Task: estimate the GW (G₀W₀@r2SCAN) result for PbCd2Te3 (Pmn21).
Answer: calculated lowest direct band-gap energy E_dir 1.897 eV

Q: What does r²SCAN give for Lu2Ti2O7 (C2/m) (+3% uniaxial strain along [001])?
A: The calculated lowest direct band-gap energy E_dir is 4.141 eV.

Q: What does HSE give for YRhTe (F-43m) (under biaxial strain of -0.8% in the (111) plane)?
A: The calculated lowest direct band-gap energy E_dir is 0.902 eV.

Task: estimate the HSE result for BaSnTeO6 (P-6c2).
Answer: calculated lowest direct band-gap energy E_dir 4.741 eV

Q: What does HSE give for MgCdSeS (Pmm2)?
A: The calculated lowest direct band-gap energy E_dir is 1.934 eV.

Task: estimate the GW (G₀W₀@r2SCAN) result for CsBiIn2Br6 (R3).
Answer: calculated lowest direct band-gap energy E_dir 4.157 eV

Task: estimate the evGW0@r2SCAN result for thortveitite-type Ca2As2O7.
Answer: calculated lowest direct band-gap energy E_dir 7.190 eV

Task: estimate the RS-DDH result for MgZn3S3Se (R3m).
Answer: calculated lowest direct band-gap energy E_dir 3.115 eV

Task: estimate the LDA result for Sc2GaAl2N5 (R-3m).
Answer: calculated lowest direct band-gap energy E_dir 1.462 eV

Task: estimate the WC result for BeInAlTeSe3 (P1).
Answer: calculated lowest direct band-gap energy E_dir 1.117 eV

Task: estimate the HSE result for BaCaS2 (R-3m) (under biaxial strain of -0.8% in the (0001) plane).
Answer: calculated lowest direct band-gap energy E_dir 3.546 eV, strain energy 1.009 meV atom⁻¹ and mean biaxial stress (tension positive) -0.734 GPa

Q: What does HSE give for ZrGeO4 (Cmmm) (at 6 GPa)?
A: The calculated lowest direct band-gap energy E_dir is 3.238 eV.

Q: What does HSE give for HgGeS (P3m1) (under biaxial strain of +2.4% in the (0001) plane)?
A: The calculated lowest direct band-gap energy E_dir is 1.823 eV.

Task: estimate the r2SCAN+D3(BJ)-ATM result for Sr3LaY3O9 (R3).
Answer: calculated lowest direct band-gap energy E_dir 4.112 eV

Q: What does evGW0@PBEsol give for NaK3TiS4 (P-43m) (on the lattice of NaAg3TiS4)?
A: The calculated lowest direct band-gap energy E_dir is 3.844 eV.

Q: What does HISS give for Y2Ag2Se3S (Cm)?
A: The calculated lowest direct band-gap energy E_dir is 3.151 eV.